HSE12 predicts that brookite (titanium dioxide) has a calculated electronic band gap of 4.4 eV. As measured, TiO2 (Pbca) has a band gap of 3.2 eV (brookite).
DFT-HSE06 gives HfMoGe (Pnma) a calculated electronic band gap of 0.0 eV.